Compound  Symmetry  Case  Functional  Result
1T-Se2Ti  -  -  optB88-vdW  density of states within about 0.2 eV of the Fermi energy 0.283 states/eV per atom; mean Fermi speed 3.462 10⁵ m/s
SnSiF8  -  sheet  HSEsol  EA 5.86 eV
ordered Al0.25In0.75P  P-43m, #215  -  r2SCAN  wavenumber of the lowest-lying optical phonon at the Brillouin zone centre (negative if imaginary) 70.09 1/cm
MgZn4O5  R3m  +4.5% biaxial strain in the (0001) plane  PBE  lattice constant a 3.419 Å; cell parameter along the c axis 38.68 Å; density 4.653 g/cm^3; mean nearest-neighbor separation 2.012 Å; minimum first-shell distance around Mg 2.002 Å; maximum first-shell bond length around magnesium 2.046 Å